Simulation summary

Calculations on La2ZrPd9 in P4/mmm with r2SCAN yield a resistivity rise at 300 K of 0.35 % per K, a resistivity at 77 K of 1.8 μΩ cm, a resistivity of 8nm wire along best of three axes at 300 K of 18 μΩ cm, a current weighted mean free path at 300 K of 25 nm, a Drude lifetime at 300 K of 32 fs and an electronic thermal conductivity by Wiedemann Franz at 300 K of 73 W/(m K). Calculations on Zr<sub>5</sub>Sn<sub>3</sub>B in P6<sub>3</sub>/mcm with PBEsol+SOC yield a resistivity rise at 300 K of 0.37 % per K, a resistivity at 77 K of 10 μΩ cm, a resistivity of 8nm wire along best of three axes at 300 K of 37 μΩ cm, a current weighted mean free path at 300 K of 4.0 nm, a Drude lifetime at 300 K of 11 fs and an electronic thermal conductivity by Wiedemann Franz at 300 K of 12 W/(m K). Calculations on LaYPd4Sn2 in P-6m2 with r2SCAN yield a resistivity rise at 300 K of 0.34 % per K, a resistivity at 77 K of 4.8 μΩ cm, a resistivity of 8nm wire along best of three axes at 300 K of 28 μΩ cm, a current weighted mean free path at 300 K of 6.3 nm, a Drude lifetime at 300 K of 9.3 fs and an electronic thermal conductivity by Wiedemann Franz at 300 K of 32 W/(m K). Calculations on Y<sub>2</sub>NiIn<sub>8</sub> in P4/mmm with r2SCAN yield a resistivity rise at 300 K of 0.35 % per K, a resistivity at 77 K of 3.4 μΩ cm, a resistivity of 8nm wire along best of three axes at 300 K of 28 μΩ cm, a current weighted mean free path at 300 K of 9.5 nm, a Drude lifetime at 300 K of 11 fs and an electronic thermal conductivity by Wiedemann Franz at 300 K of 41 W/(m K). With r2SCAN, we obtain for CaRu<sub>2</sub>P<sub>2</sub> in I4/mmm a resistivity rise at 300 K of 0.38 % per K, a resistivity at 77 K of 2.8 μΩ cm, a resistivity of 8nm wire along best of three axes at 300 K of 33 μΩ cm, a current weighted mean free path at 300 K of 10 nm, a Drude lifetime at 300 K of 14 fs and an electronic thermal conductivity by Wiedemann Franz at 300 K of 38 W/(m K). Calculations on Li2Nd2Si3 in Cmcm with r2SCAN yield a resistivity rise at 300 K of 0.38 % per K, a resistivity at 77 K of 7.4 μΩ cm, a resistivity of 8nm wire along best of three axes at 300 K of 100 μΩ cm, a current weighted mean free path at 300 K of 14 nm, a Drude lifetime at 300 K of 27 fs and an electronic thermal conductivity by Wiedemann Franz at 300 K of 13 W/(m K). Calculations on LaIrGe in I4<sub>1</sub>md with r2SCAN yield a resistivity rise at 300 K of 0.34 % per K, a resistivity at 77 K of 18 μΩ cm, a resistivity of 8nm wire along best of three axes at 300 K of 110 μΩ cm, a current weighted mean free path at 300 K of 4.6 nm, a Drude lifetime at 300 K of 11 fs and an electronic thermal conductivity by Wiedemann Franz at 300 K of 8.6 W/(m K). With r2SCAN, we obtain for BaAu in Pnma a resistivity rise at 300 K of 0.34 % per K, a resistivity at 77 K of 12 μΩ cm, a resistivity of 8nm wire along best of three axes at 300 K of 61 μΩ cm, a current weighted mean free path at 300 K of 5.8 nm, a Drude lifetime at 300 K of 12 fs and an electronic thermal conductivity by Wiedemann Franz at 300 K of 15 W/(m K).